Computed values

Within PET-OMat-S (machine-learned potential), Heusler VCo2Sn is found to have a formation energy of -0.1 eV per atom.